Computed values

With optB88-vdW//rev-vdW-DF2, we obtain for breakdown of CHCHCH already adsorbed on iridium (100) into C<sub>2</sub>H<sub>2</sub>* and CH* (remark: the same calculation in rev-vdW-DF2 missed its lab check) an activation barrier from the adsorbed reactant of 1.00 eV.
With r2SCAN+rVV10//rev-vdW-DF2, we obtain for the reaction Rh(MeCp)(chd)* → Rh(MeCp)* + chd* on Rh(211) precovered with 1.7 (MeCp) per nm² (1.78 nm² cell, chd: 1,3-cyclohexadiene) (remark: the same calculation in rev-vdW-DF2 missed its lab check on clean surfaces' barriers; an adsorbed state may be short-lived; the layer has a lower arrangement that the search missed; DFT didn't follow the whole path; the slab's lower magnetic state isn't used) an activation barrier from the adsorbed reactant of 1.43 eV.